Relaxed structures from a DFT study of a vacancy of O next to interstitial H in HfO2 (P21/c)

They can include metastable forms and reference structures, such as a clean host or a free molecule. Learned potentials proposed many of the starting structures, and made any amorphous part.

A periodic cell (HHf48O95, charge -1), relaxed in HSE06:
144
Lattice="-4.2489 10.3633 -5.2169 4.2489 10.3633 5.2169 11.0918 -5.1816 -5.2374" pbc="T T T"
Hf 7.742 5.399 -8.942
O 6.171 6.507 -7.96
O 6.654 3.84 -7.747
O 6.632 9.017 -7.725
O 8.487 0.876 -7.052
O 8.478 6.044 -7.051
O 3.374 6.059 -7.041
O 8.429 11.195 -7.002
Hf 5.085 4.962 -6.765
Hf 5.081 10.147 -6.754
Hf 7.308 2.372 -6.325
Hf 7.299 7.547 -6.322
Hf 2.188 7.553 -6.314
O -1.225 8.65 -6.061
O 9.029 -1.708 -6.037
O 3.904 3.47 -6.027
O 9.019 3.464 -6.039
O 9.006 8.609 -6.022
O 3.9 8.651 -6.021
O 10.859 1.263 -5.352
O 10.857 6.434 -5.356
O 10.858 -3.913 -5.345
O 5.736 1.261 -5.345
O 0.623 6.439 -5.344
O 5.729 6.433 -5.344
O 0.626 11.619 -5.339
O 5.727 11.617 -5.339
O 10.827 11.622 -5.337
O 6.219 3.921 -5.125
O 1.091 9.101 -5.116
O 6.213 9.103 -5.112
O 8.051 1.713 -4.441
O 2.936 6.895 -4.427
O 8.043 6.886 -4.437
O -2.162 12.067 -4.427
O 2.93 12.075 -4.423
O 8.038 12.089 -4.414
Hf 9.773 -2.371 -4.152
Hf 9.77 2.804 -4.151
Hf -0.491 7.97 -4.156
Hf 9.771 13.159 -4.164
Hf 4.655 2.817 -4.14
Hf 4.65 7.989 -4.137
Hf 9.761 7.979 -4.146
Hf -0.451 13.185 -4.124
Hf 4.63 13.186 -4.132
Hf 6.871 0.221 -3.706
Hf 12.002 0.226 -3.706
Hf 1.759 5.4 -3.695
Hf 6.872 5.395 -3.712
Hf 12.007 5.394 -3.711
Hf 1.75 10.568 -3.697
Hf 6.864 10.581 -3.702
Hf 11.997 10.595 -3.734
Hf 6.878 15.763 -3.713
O 8.582 -0.872 -3.423
O 3.48 4.312 -3.405
O 8.582 4.294 -3.424
O -1.637 9.487 -3.418
O 3.469 9.48 -3.406
O 8.585 9.493 -3.429
O 3.449 14.667 -3.399
O 8.588 14.669 -3.424
O 5.304 1.343 -2.733
O 10.405 1.334 -2.741
O 0.198 6.511 -2.731
O 5.307 6.516 -2.725
O 10.41 6.508 -2.749
O 0.19 11.685 -2.73
O 5.303 11.706 -2.731
O 10.422 11.696 -2.736
O 5.312 16.881 -2.736
O 5.8 -1.332 -2.502
O 0.676 3.835 -2.495
O 10.895 3.844 -2.508
O 5.786 3.853 -2.5
O 0.674 9.023 -2.493
O 5.784 9.031 -2.501
O 10.898 9.026 -2.515
O 0.661 14.19 -2.488
O 5.782 14.218 -2.504
O 7.632 6.069 -1.863
O 2.504 0.86 -1.819
O 7.613 0.883 -1.82
O 2.512 6.058 -1.804
O 12.723 6.068 -1.846
O 2.5 11.234 -1.814
O 7.614 11.24 -1.815
O 2.468 16.372 -1.778
Hf 4.225 -0.224 -1.532
Hf -0.882 4.975 -1.526
Hf 4.228 4.973 -1.51
Hf 9.334 4.97 -1.542
Hf -0.888 10.141 -1.528
Hf 4.214 10.14 -1.512
Hf 9.34 10.153 -1.545
Hf -0.91 15.313 -1.496
Hf 4.198 15.326 -1.531
Hf 1.27 17.966 -1.195
Hf 1.331 2.366 -1.082
Hf 6.434 2.383 -1.084
Hf 11.538 2.367 -1.094
Hf 1.365 7.569 -1.054
Hf 6.459 7.55 -1.095
Hf 11.567 7.559 -1.115
Hf 1.325 12.738 -1.094
Hf 6.433 12.748 -1.105
O 3.045 3.467 -0.801
O 8.147 3.475 -0.805
O 13.239 3.469 -0.803
O 3.062 8.658 -0.769
O 8.165 8.658 -0.824
O 3.053 13.807 -0.799
O 10.021 6.44 -0.143
O 4.901 6.466 -0.103
O 4.878 11.633 -0.122
O 0.246 3.932 0.114
O 10.453 3.927 0.106
O 5.348 3.954 0.123
O 0.238 9.106 0.118
O 5.377 9.141 0.115
O 10.478 9.114 0.094
O 0.237 14.283 0.121
O 5.355 14.293 0.111
O 0.242 19.482 0.073
O 7.323 6.796 0.684
O 2.082 6.902 0.828
O 12.309 6.901 0.783
O 2.076 12.08 0.799
O 7.18 12.098 0.794
O 2.059 17.269 0.781
Hf 8.92 7.986 1.054
Hf 3.791 13.162 1.087
Hf 3.877 7.991 1.183
Hf 6.035 10.591 1.502
Hf 5.999 5.501 1.561
O 2.573 4.264 1.831
O 2.627 9.491 1.812
O 7.757 9.505 1.774
O 2.619 14.674 1.801
H 5.79 7.908 2.084
O 4.26 6.4 2.542
O 4.455 11.669 2.492
Hf 3.351 10.12 3.699

A periodic cell (HHf48O95, net moment 1 μB), relaxed in HSE06:
144
Lattice="-4.2489 10.3633 -5.2169 4.2489 10.3633 5.2169 11.0918 -5.1816 -5.2374" pbc="T T T"
Hf 7.716 5.367 -8.977
O 6.241 6.507 -7.971
O 6.684 3.838 -7.748
O 6.626 9.027 -7.742
O 8.492 0.886 -7.051
H 8.564 6.106 -7.127
O 3.398 6.078 -7.039
O 8.467 11.214 -7.028
Hf 5.084 10.142 -6.755
Hf 5.154 4.991 -6.736
Hf 7.303 2.373 -6.32
Hf 7.267 7.51 -6.288
Hf 2.202 7.555 -6.307
O 9.052 8.582 -6.069
O 9.025 -1.711 -6.035
O 3.927 3.471 -6.034
O 9.004 3.516 -6.029
O -1.224 8.664 -6.002
O 3.892 8.669 -6.011
O 10.853 -3.931 -5.362
O 10.841 6.42 -5.361
O 10.853 11.614 -5.351
O 5.742 1.247 -5.345
O 10.85 1.255 -5.35
O 0.61 6.448 -5.335
O 5.616 6.466 -5.278
O 0.626 11.627 -5.338
O 5.736 11.618 -5.343
O 6.227 3.896 -5.114
O 1.09 9.117 -5.1
O 6.224 9.101 -5.125
O 8.066 6.877 -4.453
O 8.06 1.71 -4.444
O 2.904 6.925 -4.401
O -2.183 12.066 -4.403
O 2.937 12.089 -4.425
O 8.042 12.086 -4.427
Hf 9.764 7.986 -4.161
Hf 9.776 -2.363 -4.149
Hf 4.649 2.812 -4.146
Hf 9.761 2.808 -4.145
Hf -0.469 7.991 -4.137
Hf 4.648 7.989 -4.127
Hf -0.467 13.167 -4.136
Hf 4.66 13.176 -4.141
Hf 9.755 13.162 -4.148
Hf 6.87 0.217 -3.707
Hf 11.978 0.205 -3.704
Hf 1.758 5.399 -3.7
Hf 6.868 5.394 -3.731
Hf 11.986 5.4 -3.71
Hf 1.768 10.592 -3.706
Hf 6.867 10.574 -3.711
Hf 11.984 10.579 -3.713
Hf 6.899 15.762 -3.695
O 8.575 -0.88 -3.422
O 3.472 4.311 -3.414
O 8.584 4.299 -3.419
O -1.654 9.52 -3.36
O 3.465 9.508 -3.406
O 8.586 9.485 -3.435
O 3.477 14.671 -3.412
O 8.617 14.681 -3.423
O 5.303 1.333 -2.733
O 10.418 1.342 -2.737
O 0.194 6.52 -2.724
O 5.304 6.515 -2.707
O 10.423 6.52 -2.743
O 0.177 11.689 -2.72
O 5.307 11.701 -2.731
O 10.417 11.696 -2.737
O 5.316 16.876 -2.728
O 5.783 -1.335 -2.5
O 0.671 3.843 -2.502
O 5.787 3.848 -2.508
O 10.901 3.851 -2.516
O 0.667 9.025 -2.486
O 5.784 9.032 -2.504
O 10.902 9.033 -2.512
O 0.674 14.205 -2.503
O 5.796 14.215 -2.506
O 2.501 0.872 -1.815
O 7.62 0.885 -1.828
O 2.499 6.036 -1.801
O 7.626 6.067 -1.839
O 12.73 6.055 -1.83
O 2.491 11.236 -1.805
O 7.619 11.233 -1.825
O 2.509 16.423 -1.814
Hf 4.22 -0.213 -1.53
Hf -0.892 4.968 -1.528
Hf 4.227 4.963 -1.529
Hf 9.331 4.972 -1.539
Hf -0.827 10.111 -1.514
Hf 9.331 10.143 -1.539
Hf 4.218 10.154 -1.528
Hf -0.907 15.31 -1.522
Hf 4.226 15.332 -1.532
Hf 1.327 2.375 -1.093
Hf 6.443 2.38 -1.1
Hf 11.549 2.375 -1.102
Hf 1.341 7.536 -1.078
Hf 6.441 7.552 -1.095
Hf 11.555 7.56 -1.099
Hf 1.324 12.746 -1.088
Hf 6.46 12.747 -1.099
Hf 1.323 17.911 -1.094
O 3.045 3.452 -0.804
O 8.157 3.474 -0.807
O 13.276 3.452 -0.828
O 3.046 8.638 -0.807
O 8.156 8.646 -0.809
O 3.043 13.828 -0.808
O 4.872 6.437 -0.11
O 9.997 6.439 -0.125
O 4.876 11.627 -0.123
O 0.248 3.923 0.107
O 5.352 3.926 0.106
O 10.476 3.925 0.1
O 0.249 9.099 0.107
O 5.353 9.108 0.106
O 10.468 9.101 0.102
O 0.245 14.286 0.115
O 5.355 14.296 0.103
O 0.24 19.473 0.102
O 2.066 6.899 0.811
O 7.19 6.889 0.787
O 12.316 6.898 0.781
O 2.06 12.09 0.801
O 7.187 12.079 0.787
O 2.064 17.275 0.803
Hf 3.791 7.982 1.083
Hf 8.904 7.982 1.077
Hf 3.789 13.17 1.075
Hf 6.007 5.394 1.519
Hf 6.01 10.578 1.512
O 2.613 4.315 1.798
O 2.61 9.493 1.798
O 7.72 9.481 1.805
O 2.613 14.678 1.801
O 4.441 6.51 2.495
O 4.441 11.695 2.485
O 4.919 9.023 2.714
Hf 3.35 10.145 3.68

A periodic cell (HHf48O95, charge +1), relaxed in HSE06:
144
Lattice="-4.2489 10.3633 -5.2169 4.2489 10.3633 5.2169 11.0918 -5.1816 -5.2374" pbc="T T T"
Hf 7.735 5.387 -8.93
O 6.171 6.511 -7.955
O 6.652 3.848 -7.73
O 6.647 9.029 -7.738
O 8.479 0.887 -7.056
O 8.499 6.082 -7.072
O 8.487 11.235 -7.056
O 3.368 6.037 -7.033
Hf 5.086 4.958 -6.751
Hf 5.083 10.149 -6.753
Hf 7.303 2.384 -6.318
Hf 2.21 7.534 -6.307
Hf 7.306 7.559 -6.321
O 9.025 -1.711 -6.029
O 3.907 3.449 -6.024
O 9.018 3.476 -6.025
O 3.914 8.637 -6.034
O -1.234 8.723 -6.007
O 9.019 8.654 -6.032
O 0.619 11.603 -5.351
O 10.855 11.618 -5.357
O 10.843 -3.924 -5.348
O 10.853 1.242 -5.345
O 5.739 1.261 -5.341
O 0.623 6.442 -5.338
O 5.741 6.437 -5.345
O 10.866 6.439 -5.349
O 5.733 11.621 -5.342
O 6.217 3.924 -5.119
O 1.116 9.098 -5.12
O 6.221 9.108 -5.12
O -2.143 12.009 -4.511
O 8.054 1.717 -4.436
O 2.936 6.902 -4.419
O 8.058 6.889 -4.443
O 2.924 12.09 -4.424
O 8.05 12.073 -4.437
Hf 9.748 -2.383 -4.14
Hf 4.648 2.805 -4.138
Hf 9.769 2.811 -4.147
Hf -0.465 7.994 -4.132
Hf 4.66 7.985 -4.145
Hf 9.765 7.989 -4.149
Hf -0.457 13.152 -4.15
Hf 4.649 13.168 -4.141
Hf 9.76 13.164 -4.148
Hf 6.881 0.225 -3.717
Hf 11.986 0.217 -3.707
Hf 1.758 5.402 -3.699
Hf 6.877 5.394 -3.711
Hf 11.994 5.399 -3.715
Hf 1.764 10.579 -3.697
Hf 6.872 10.576 -3.703
Hf 11.981 10.582 -3.722
Hf 6.87 15.752 -3.708
O 8.585 -0.872 -3.425
O 3.48 4.322 -3.43
O 8.591 4.304 -3.417
O -1.649 9.472 -3.39
O 3.478 9.493 -3.426
O 8.584 9.482 -3.413
O 3.473 14.674 -3.416
O 8.588 14.666 -3.423
O 5.289 1.321 -2.727
O 10.419 1.335 -2.734
O 0.19 6.528 -2.724
O 5.306 6.505 -2.733
O 10.43 6.516 -2.737
O 0.194 11.702 -2.733
O 5.304 11.696 -2.729
O 10.415 11.698 -2.74
O 5.31 16.878 -2.733
O 5.789 -1.344 -2.499
O 5.786 3.839 -2.51
O 0.656 3.867 -2.501
O 10.909 3.85 -2.513
O 0.675 9.035 -2.503
O 5.784 9.021 -2.509
O 10.901 9.033 -2.511
O 0.675 14.214 -2.502
O 5.784 14.206 -2.502
H 2.557 0.868 -1.839
O 7.607 0.868 -1.82
O 2.492 6.035 -1.8
O 7.624 6.06 -1.825
O 12.752 6.07 -1.833
O 2.502 11.236 -1.816
O 7.61 11.234 -1.808
O 2.512 16.437 -1.821
Hf 4.303 -0.257 -1.521
Hf -0.914 4.984 -1.534
Hf 4.219 4.964 -1.542
Hf 9.337 4.966 -1.538
Hf -0.893 10.149 -1.524
Hf 4.213 10.146 -1.544
Hf 9.333 10.151 -1.536
Hf -0.892 15.323 -1.529
Hf 4.219 15.334 -1.533
Hf 1.274 2.442 -1.059
Hf 6.445 2.38 -1.097
Hf 11.55 2.371 -1.103
Hf 6.444 7.548 -1.103
Hf 1.324 7.557 -1.089
Hf 11.554 7.561 -1.104
Hf 1.33 12.743 -1.087
Hf 6.437 12.74 -1.089
Hf 1.328 17.923 -1.088
O 3.055 3.397 -0.865
O 8.154 3.467 -0.811
O 13.27 3.463 -0.823
O 3.048 8.634 -0.813
O 8.144 8.661 -0.791
O 3.048 13.831 -0.797
O 4.876 6.436 -0.124
O 9.982 6.446 -0.126
O 4.869 11.611 -0.116
O 0.262 3.899 0.1
O 5.335 3.919 0.102
O 10.466 3.925 0.099
O 0.247 9.102 0.113
O 5.355 9.107 0.098
O 10.464 9.108 0.104
O 0.241 14.286 0.111
O 5.356 14.288 0.11
O 0.234 19.467 0.112
O 2.069 6.902 0.802
O 7.181 6.907 0.793
O 12.293 6.897 0.788
O 2.093 12.077 0.801
O 7.167 12.079 0.843
O 2.08 17.262 0.783
Hf 3.78 7.979 1.076
Hf 8.896 7.985 1.072
Hf 3.794 13.177 1.079
Hf 6.006 5.397 1.516
Hf 5.992 10.538 1.468
O 2.603 4.281 1.786
O 2.635 9.504 1.804
O 7.714 9.514 1.848
O 2.606 14.673 1.802
O 4.441 6.523 2.49
O 4.573 11.703 2.534
O 4.945 9.048 2.72
Hf 3.352 10.138 3.702

A periodic cell (HHf48O95, charge +2, net moment 1 μB), relaxed in HSE06:
144
Lattice="-4.2489 10.3633 -5.2169 4.2489 10.3633 5.2169 11.0918 -5.1816 -5.2374" pbc="T T T"
Hf 7.743 5.401 -8.93
O 6.142 6.495 -7.97
O 6.592 3.823 -7.743
O 6.648 9.023 -7.733
O 3.351 6.021 -7.072
O 8.456 6.045 -7.054
O 8.487 0.854 -7.036
O 8.507 11.308 -7.041
Hf 5.064 10.129 -6.761
Hf 5.104 5.007 -6.705
Hf 7.314 2.364 -6.308
Hf 2.187 7.551 -6.309
Hf 7.311 7.571 -6.314
O 3.937 3.455 -6.118
O 9.029 -1.743 -6.046
O 9.012 3.462 -6.035
O 3.905 8.627 -6.036
O -1.231 8.657 -6.023
O 9.018 8.651 -6.036
O 10.857 -3.922 -5.344
O 5.739 1.248 -5.349
O 10.85 1.259 -5.346
O 0.611 6.433 -5.335
O 5.738 6.437 -5.343
O 10.842 6.435 -5.345
O 0.617 11.618 -5.336
O 5.75 11.612 -5.346
O 10.828 11.625 -5.347
O 6.219 3.934 -5.12
O 1.092 9.096 -5.113
O 6.213 9.107 -5.12
O 8.041 1.719 -4.428
O 2.938 6.887 -4.443
O 8.046 6.91 -4.428
O -2.178 12.077 -4.413
O 2.93 12.074 -4.428
O 8.053 12.181 -4.445
Hf 9.765 -2.356 -4.153
Hf 4.659 2.803 -4.156
Hf 9.759 2.798 -4.155
Hf -0.47 7.978 -4.135
Hf 4.644 7.994 -4.139
Hf 9.771 7.98 -4.148
Hf 9.847 13.029 -4.127
Hf -0.454 13.169 -4.131
Hf 4.628 13.162 -4.144
H 9.056 15.594 -4.099
Hf 6.859 0.21 -3.706
Hf 11.991 0.223 -3.716
Hf 1.76 5.392 -3.707
Hf 6.878 5.398 -3.697
Hf 11.978 5.371 -3.701
Hf 12.02 10.537 -3.706
Hf 1.749 10.572 -3.7
Hf 6.878 10.576 -3.702
O 8.671 14.812 -3.666
Hf 6.72 15.801 -3.718
O 8.58 -0.878 -3.43
O 3.482 4.306 -3.442
O 8.599 4.316 -3.426
O -1.673 9.471 -3.412
O 3.464 9.48 -3.413
O 8.607 9.517 -3.447
O 3.484 14.678 -3.418
O 5.298 1.342 -2.737
O 10.409 1.319 -2.732
O 0.185 6.504 -2.726
O 5.308 6.526 -2.734
O 10.438 6.5 -2.727
O 0.18 11.688 -2.721
O 5.312 11.708 -2.737
O 10.443 11.659 -2.73
O 5.262 16.898 -2.724
O 5.776 -1.332 -2.505
O 0.679 3.826 -2.509
O 5.788 3.85 -2.512
O 10.901 3.823 -2.501
O 0.65 9.024 -2.503
O 5.794 9.048 -2.518
O 10.903 9.007 -2.513
O 0.671 14.2 -2.501
O 5.798 14.229 -2.524
O 2.493 0.881 -1.827
O 7.607 0.861 -1.819
O 12.722 5.971 -1.766
O 2.507 6.06 -1.833
O 7.614 6.052 -1.813
O 2.5 11.238 -1.82
O 7.63 11.24 -1.841
O 2.492 16.404 -1.805
Hf 4.216 -0.209 -1.526
Hf -0.88 4.963 -1.522
Hf 4.221 4.969 -1.543
Hf 9.319 4.962 -1.544
Hf -0.901 10.145 -1.523
Hf 9.335 10.131 -1.535
Hf 4.213 10.15 -1.534
Hf -0.894 15.318 -1.536
Hf 4.202 15.319 -1.514
Hf 11.474 2.345 -1.117
Hf 1.348 2.391 -1.079
Hf 6.433 2.373 -1.102
Hf 11.561 7.544 -1.095
Hf 1.327 7.553 -1.093
Hf 6.429 7.56 -1.1
Hf 1.316 12.721 -1.085
Hf 6.445 12.742 -1.112
Hf 1.337 17.911 -1.111
O 8.163 3.446 -0.82
O 3.044 3.474 -0.797
O 8.147 8.648 -0.82
O 3.026 8.667 -0.785
O 3.032 13.817 -0.798
O 4.868 6.434 -0.126
O 9.961 6.445 -0.112
O 4.877 11.62 -0.123
O 0.241 3.934 0.113
O 5.357 3.922 0.103
O 10.467 3.932 0.09
O 0.234 9.105 0.117
O 5.35 9.106 0.094
O 10.47 9.091 0.096
O 0.243 14.287 0.108
O 5.355 14.282 0.089
O 0.081 19.463 0.05
O 2.082 6.875 0.776
O 7.168 6.911 0.796
O 12.304 6.861 0.791
O 2.077 12.044 0.817
O 7.191 12.093 0.764
O 2.034 17.274 0.797
Hf 3.791 7.97 1.073
Hf 8.874 8.011 1.07
Hf 3.792 13.159 1.065
Hf 6.007 5.391 1.507
Hf 6.026 10.58 1.492
O 2.599 4.302 1.823
O 7.728 9.514 1.789
O 2.627 14.662 1.803
O 2.57 9.402 1.896
O 4.444 6.507 2.492
O 4.423 11.671 2.492
O 4.945 9.027 2.695
Hf 3.428 10.211 3.629

A periodic cell (HHf48O95, charge +3), relaxed in HSE06:
144
Lattice="-4.2489 10.3633 -5.2169 4.2489 10.3633 5.2169 11.0918 -5.1816 -5.2374" pbc="T T T"
Hf 7.666 5.307 -8.902
O 6.099 6.463 -7.953
O 6.649 3.847 -7.736
O 6.659 8.961 -7.723
O 8.465 0.875 -7.062
O 8.479 6.18 -7.071
O 3.338 6.025 -7.029
O 8.478 11.107 -6.963
Hf 5.007 4.9 -6.761
Hf 5.077 10.141 -6.756
Hf 7.297 2.378 -6.301
Hf 7.065 7.443 -6.339
Hf 2.184 7.558 -6.316
O 9.042 -1.732 -6.039
O 3.886 3.417 -6.024
O 9.006 3.491 -6.041
O 3.932 8.618 -6.038
O -1.186 8.67 -6
O 10.909 11.633 -5.352
O 10.91 -3.933 -5.335
O 5.738 1.242 -5.344
O 10.852 1.248 -5.341
O 5.679 6.383 -5.342
O 10.807 6.429 -5.327
O 0.616 6.452 -5.329
O 10.964 9.053 -5.28
O 5.735 11.589 -5.338
O 0.609 11.651 -5.325
O 6.207 3.91 -5.126
O 1.118 9.126 -5.111
O 6.243 9.062 -5.135
O 8.067 6.977 -4.563
O 8.058 1.72 -4.436
O 2.925 6.904 -4.422
O 2.918 12.093 -4.422
O 8.042 12.068 -4.433
O -2.224 12.2 -4.309
Hf 9.742 -2.385 -4.165
Hf 9.774 2.803 -4.153
Hf 9.74 13.144 -4.167
Hf 4.643 2.792 -4.136
Hf -0.447 8.002 -4.12
Hf 4.617 7.995 -4.12
Hf 4.659 13.147 -4.137
Hf -0.29 13.216 -4.143
Hf 9.796 7.883 -4.009
H -2.56 12.929 -3.753
Hf 6.879 0.209 -3.714
Hf 11.983 0.191 -3.697
Hf 1.754 5.402 -3.706
Hf 6.883 5.379 -3.706
Hf 12.007 5.361 -3.707
Hf 1.761 10.578 -3.692
Hf 6.874 10.553 -3.708
Hf 11.978 10.602 -3.702
Hf 6.845 15.743 -3.705
O 8.606 9.46 -3.495
O 8.614 -0.862 -3.437
O 3.46 4.289 -3.405
O 8.609 4.333 -3.443
O -1.652 9.548 -3.425
O 3.464 9.497 -3.411
O 8.574 14.645 -3.435
O 3.514 14.688 -3.434
O -1.711 14.464 -3.212
O 5.317 1.34 -2.725
O 10.463 1.308 -2.736
O 0.189 6.519 -2.715
O 5.322 6.518 -2.747
O 10.444 6.489 -2.69
O 0.193 11.731 -2.715
O 5.297 11.682 -2.726
O 10.413 11.696 -2.746
O 5.299 16.887 -2.727
O 0.74 14.252 -2.553
O 5.801 -1.325 -2.51
O 10.898 3.829 -2.511
O 0.647 3.857 -2.506
O 5.806 3.865 -2.527
O 0.645 9.041 -2.49
O 5.777 9.032 -2.515
O 10.922 9.01 -2.527
O 5.782 14.197 -2.5
O 7.656 6.09 -1.873
O 2.499 0.894 -1.756
O 7.628 0.863 -1.821
O 12.743 6.03 -1.815
O 2.507 6.066 -1.825
O 2.484 11.236 -1.795
O 7.614 11.213 -1.834
O 2.51 16.44 -1.828
Hf -0.766 15.497 -1.631
Hf 4.235 -0.199 -1.532
Hf 9.339 4.945 -1.523
Hf -0.907 4.982 -1.529
Hf 4.22 4.987 -1.549
Hf -0.917 10.168 -1.52
Hf 4.216 10.155 -1.523
Hf 9.336 10.155 -1.55
Hf 4.225 15.335 -1.522
Hf 1.312 2.42 -1.142
Hf 6.465 2.376 -1.117
Hf 11.551 2.358 -1.091
Hf 1.318 7.55 -1.084
Hf 11.573 7.541 -1.076
Hf 6.457 7.574 -1.116
Hf 1.311 12.728 -1.092
Hf 6.416 12.712 -1.094
Hf 1.384 17.962 -1.073
O 13.291 3.41 -0.857
O 8.167 3.452 -0.823
O 3.033 8.64 -0.801
O 8.181 8.651 -0.832
O 2.982 13.863 -0.796
O 3.039 3.509 -0.733
O 9.992 6.419 -0.114
O 4.897 6.452 -0.131
O 4.842 11.626 -0.113
O 0.264 3.914 0.128
O 10.478 3.892 0.096
O 5.408 3.955 0.074
O 0.245 9.094 0.114
O 5.362 9.122 0.095
O 10.49 9.101 0.089
O 5.327 14.287 0.102
O 0.229 19.46 0.111
O 2.106 6.83 0.826
O 7.216 6.925 0.761
O 12.299 6.884 0.793
O 2.009 12.118 0.805
O 7.17 12.069 0.801
O 2.079 17.287 0.824
Hf 3.801 8.002 1.047
Hf 8.922 8.006 1.072
Hf 3.762 13.173 1.071
Hf 6.095 5.425 1.482
Hf 6.007 10.576 1.528
O 2.632 9.498 1.789
O 7.727 9.497 1.817
O 2.572 14.675 1.796
O 4.455 6.52 2.473
O 4.437 11.707 2.494
O 4.932 9.024 2.715
Hf 3.367 10.142 3.692

A periodic cell (HHf48O95, charge +2, net moment 1 μB), relaxed in HSE06:
144
Lattice="-4.2489 10.3633 -5.2169 4.2489 10.3633 5.2169 11.0918 -5.1816 -5.2374" pbc="T T T"
Hf 7.662 5.308 -8.897
O 6.136 6.493 -7.949
O 6.649 3.852 -7.733
O 6.668 8.99 -7.727
O 8.462 0.865 -7.05
O 8.479 6.118 -7.055
O 3.347 6.041 -7.033
O 8.471 11.16 -6.998
Hf 5.036 4.94 -6.751
Hf 5.082 10.139 -6.757
Hf 7.297 2.372 -6.307
Hf 7.196 7.504 -6.31
Hf 2.184 7.561 -6.318
O 9.013 3.475 -6.053
O 9.038 -1.734 -6.043
O 3.893 3.44 -6.027
O 3.916 8.634 -6.035
O -1.202 8.65 -6.019
O 10.825 6.442 -5.353
O 10.865 11.628 -5.351
O 10.906 -3.936 -5.341
O 5.733 1.247 -5.344
O 10.847 1.25 -5.348
O 5.717 6.418 -5.341
O 0.614 6.451 -5.335
O 0.607 11.644 -5.332
O 5.729 11.603 -5.344
O 6.207 3.918 -5.124
O 1.105 9.121 -5.117
O 6.226 9.086 -5.126
O 8.049 6.931 -4.479
O 8.049 1.721 -4.436
O 2.928 6.903 -4.427
O 2.917 12.091 -4.424
O 8.03 12.082 -4.433
O -2.239 12.217 -4.292
Hf 9.745 -2.385 -4.158
Hf 9.765 2.807 -4.156
Hf 9.735 13.149 -4.161
Hf 4.643 2.797 -4.139
Hf 9.774 7.938 -4.092
Hf -0.463 7.995 -4.135
Hf 4.633 7.989 -4.133
Hf -0.299 13.212 -4.141
Hf 4.652 13.158 -4.142
H -2.588 12.965 -3.772
Hf 6.874 0.209 -3.714
Hf 11.977 0.209 -3.705
Hf 1.753 5.405 -3.709
Hf 6.873 5.387 -3.705
Hf 11.991 5.379 -3.714
Hf 1.764 10.571 -3.698
Hf 6.867 10.565 -3.712
Hf 11.968 10.584 -3.716
Hf 6.855 15.751 -3.71
O 8.603 9.486 -3.48
O 8.606 -0.868 -3.435
O 3.461 4.3 -3.412
O 8.594 4.32 -3.438
O 3.469 9.491 -3.414
O -1.646 9.551 -3.444
O 3.494 14.686 -3.43
O 8.585 14.665 -3.429
O 5.31 1.333 -2.729
O 10.438 1.321 -2.742
O 0.184 6.517 -2.724
O 5.306 6.515 -2.737
O 10.423 6.506 -2.728
O 0.199 11.719 -2.728
O 5.296 11.689 -2.731
O 10.411 11.701 -2.742
O 5.3 16.884 -2.733
O 5.791 -1.329 -2.513
O 10.895 3.839 -2.518
O 0.654 3.853 -2.51
O 5.788 3.852 -2.517
O 0.649 9.033 -2.502
O 5.781 9.029 -2.511
O 10.908 9.02 -2.525
O 0.71 14.231 -2.528
O 5.783 14.203 -2.506
O 2.485 0.879 -1.752
O 7.623 0.862 -1.824
O 12.731 6.041 -1.824
O 2.497 6.058 -1.82
O 7.625 6.063 -1.837
O 2.49 11.227 -1.803
O 7.611 11.221 -1.829
O 2.501 16.429 -1.818
Hf -0.837 15.402 -1.565
Hf 4.222 -0.209 -1.533
Hf -0.913 4.979 -1.532
Hf 4.214 4.979 -1.545
Hf 9.332 4.958 -1.534
Hf 4.218 10.148 -1.525
Hf -0.908 10.162 -1.528
Hf 9.332 10.152 -1.549
Hf 4.224 15.334 -1.53
Hf 1.306 2.417 -1.147
Hf 6.461 2.371 -1.118
Hf 11.543 2.368 -1.101
Hf 11.558 7.55 -1.097
Hf 1.317 7.554 -1.089
Hf 6.446 7.566 -1.106
Hf 1.324 12.727 -1.092
Hf 6.425 12.723 -1.096
Hf 1.345 17.937 -1.078
O 13.273 3.435 -0.843
O 3.047 3.477 -0.762
O 8.166 3.451 -0.825
O 3.035 8.638 -0.802
O 8.168 8.647 -0.829
O 3.013 13.843 -0.809
O 4.881 6.447 -0.12
O 9.988 6.431 -0.125
O 4.855 11.622 -0.118
O 0.072 14.283 0.043
O 0.259 3.912 0.121
O 10.47 3.909 0.094
O 5.399 3.953 0.088
O 0.238 9.104 0.108
O 5.354 9.116 0.103
O 10.48 9.103 0.09
O 5.337 14.292 0.099
O 0.221 19.455 0.113
O 2.083 6.86 0.811
O 7.195 6.926 0.782
O 12.297 6.889 0.784
O 2.035 12.101 0.798
O 7.168 12.077 0.805
O 2.06 17.282 0.817
Hf 3.787 7.989 1.065
Hf 8.913 8.001 1.07
Hf 3.769 13.174 1.066
Hf 6.058 5.428 1.505
Hf 6.002 10.574 1.523
O 2.617 9.495 1.795
O 7.723 9.502 1.808
O 2.587 14.678 1.792
O 2.56 4.173 1.909
O 4.421 6.493 2.496
O 4.435 11.706 2.488
O 4.919 9.017 2.716
Hf 3.354 10.142 3.689
